According to r2SCAN+D3(BJ), a neutral S vacancy (site 1 of 2) in TiP2S6 [R3] (36 atoms/cell) has a maximum displacement of a host atom from its unrelaxed position of 0.357 angstrom.
According to r2SCAN, a neutral He interstitial in CaBi2O6 [P-31m] (27-atom cell) has a maximum displacement of a host atom from its unrelaxed position of 0.053 angstrom.
At the r2SCAN level, a neutral Pd vacancy (site 3 of 4) in Ca2Pd7GaP3 [I-4m2] (26-atom cell) shows a maximum displacement of a host atom from its unrelaxed position of 0.351 angstrom.
According to r2SCAN, the neutral Pd self-interstitial in LaY3Pd12 intermetallic [P4/mmm] (32 atoms/cell) has a maximum displacement of a host atom from its unrelaxed position of 1.171 angstrom.
At the r2SCAN level, the neutral N interstitial in ZrPtNi4 intermetallic [F-43m] (24 atoms/cell) shows a maximum displacement of a host atom from its unrelaxed position of 0.248 angstrom.
According to PBEsol, a neutral Li interstitial in CeN [Fm-3m] (32-atom cell) has a maximum displacement of a host atom from its unrelaxed position of 0.211 angstrom.
At the r2SCAN level, a neutral H interstitial in SrFeCr2O8 [P-3m1] (36-atom cell) shows a maximum displacement of a host atom from its unrelaxed position of 0.379 angstrom.
At the r2SCAN level, the neutral O interstitial in Ti4CSb2P [P-3m1] (32 atoms/cell) shows a maximum displacement of a host atom from its unrelaxed position of 0.154 angstrom.
At the r2SCAN level, the neutral H interstitial in calcium silver iridium fluoride CaAg2IrF8 [P2/m] (36 atoms/cell) shows a maximum displacement of a host atom from its unrelaxed position of 1.649 angstrom.
At the r2SCAN level, the neutral N self-interstitial in titanium indium nitride Ti3InN [Cmmm] (30 atoms/cell) shows a maximum displacement of a host atom from its unrelaxed position of 0.291 angstrom.
At the r2SCAN level, a neutral H interstitial in Fr3Cu3As2 [R-3m] (32-atom cell) shows a maximum displacement of a host atom from its unrelaxed position of 0.471 angstrom.
At the r2SCAN level, the neutral H interstitial in aluminum niobium oxide AlNbO4 [C2/c] (24 atoms/cell) shows a maximum displacement of a host atom from its unrelaxed position of 0.180 angstrom.
According to r2SCAN, the neutral B interstitial in Hf2AgCu intermetallic [P4mm] (32 atoms/cell) has a maximum displacement of a host atom from its unrelaxed position of 0.315 angstrom.
At the r2SCAN level, the neutral Si self-interstitial in cobalt aluminum silicide Co3Al3Si [R-3m] (28 atoms/cell) shows a maximum displacement of a host atom from its unrelaxed position of 2.285 angstrom.
According to r2SCAN, a neutral C interstitial in AgCu9 [Cmmm] (50-atom cell) has a maximum displacement of a host atom from its unrelaxed position of 0.201 angstrom.
According to r2SCAN, the neutral N self-interstitial in scandium gallium aluminum nitride Sc3GaAl2N6 [Pm] (24 atoms/cell) has a maximum displacement of a host atom from its unrelaxed position of 0.593 angstrom.
According to r2SCAN, the neutral O self-interstitial in strontium aluminum hafnium oxide Sr3Al2Hf3O12 [R3] (40 atoms/cell) has a maximum displacement of a host atom from its unrelaxed position of 0.991 angstrom.
At the r2SCAN level, the neutral In self-interstitial in ordered Hf2In0.5Ga0.5 [P4/mcc] (24 atoms/cell) shows a maximum displacement of a host atom from its unrelaxed position of 0.730 angstrom.
At the r2SCAN+D3(BJ) level, the neutral H interstitial in HfSeTe [C2/m] (36 atoms/cell) shows a maximum displacement of a host atom from its unrelaxed position of 0.135 angstrom.
According to r2SCAN, a neutral O interstitial in stishovite (SiO2) [P42/mnm] (24-atom cell) has a maximum displacement of a host atom from its unrelaxed position of 0.578 angstrom.
At the r2SCAN level, the neutral O interstitial in Ta4CuGa intermetallic [P4/mcc] (24 atoms/cell) shows a maximum displacement of a host atom from its unrelaxed position of 0.187 angstrom.
According to r2SCAN, the neutral Ca self-interstitial in 6H-perovskite Ba3CaRu2O9 (30 atoms/cell) (remark: not the ground state) has a maximum displacement of a host atom from its unrelaxed position of 0.865 angstrom.
At the r2SCAN level, the neutral H interstitial in magnesium iridium phosphide MgIrP [Pnma] (24 atoms/cell) shows a maximum displacement of a host atom from its unrelaxed position of 0.108 angstrom.
At the r2SCAN level, the neutral H interstitial in palladium indium oxide Pd2InO4 [I41/a] (28 atoms/cell) shows a maximum displacement of a host atom from its unrelaxed position of 0.387 angstrom.
According to r2SCAN, a neutral H interstitial in CaAu6Zn6 [P6/mmm] (39-atom cell) has a maximum displacement of a host atom from its unrelaxed position of 0.523 angstrom.
According to HSE06, a neutral Te interstitial in Be5Zn5S8Te2 [Cm] (40-atom cell) has a maximum displacement of a host atom from its unrelaxed position of 1.295 angstrom.
According to r2SCAN, the neutral Li interstitial in lanthanum lutetium niobium oxide LaLuNb2O8 [P2] (24 atoms/cell) has a maximum displacement of a host atom from its unrelaxed position of 0.227 angstrom.
At the r2SCAN level, a neutral Sc-on-Rh antisite defect in scandium rhodium copper boride Sc2Rh4Cu2B [I4/mmm] (36 atoms/cell) shows a maximum displacement of a host atom from its unrelaxed position of 0.260 angstrom.
According to r2SCAN, the neutral H interstitial in CrPt6Au intermetallic [P4/mmm] (32 atoms/cell) has a maximum displacement of a host atom from its unrelaxed position of 0.103 angstrom.
According to r2SCAN, a neutral O interstitial in ScCuZrSe4 [Imma] (28-atom cell) has a maximum displacement of a host atom from its unrelaxed position of 0.693 angstrom.
According to r2SCAN, a neutral Ir interstitial in Sr2IrPt3Al4 [P-4m2] (30-atom cell) has a maximum displacement of a host atom from its unrelaxed position of 2.454 angstrom.
At the r2SCAN level, the neutral Ti self-interstitial in titanium tungsten phosphide TiWP2 [P-3m1] (36 atoms/cell) shows a maximum displacement of a host atom from its unrelaxed position of 0.388 angstrom.